1. low-density a-InGaZnO4 model with ρ = 5.24 g·cm⁻³, O atom (bonded to 1 In, 1 Ga and 1 Zn; 3.00 Å from the defect) at interstitial H (charge +1; as a hydroxyl; nearest metals Zn at 2.4 Å, In at 2.6 Å, Zn at 2.6 Å, Zn at 2.8 Å and In at 2.9 Å): LAK on r²SCAN geometries (remark: such values missed their lab check; a learned potential made the glass) quadrupole coupling C_Q of ¹⁷O 4.46 MHz